First-principles data

| compound | space group | case | theory | VBM depth below vacuum [eV] |
|---|---|---|---|---|
| GaYI4 | No. 12 | 2D sheet, 2 monolayers | r2SCAN+rVV10 | 5.42 |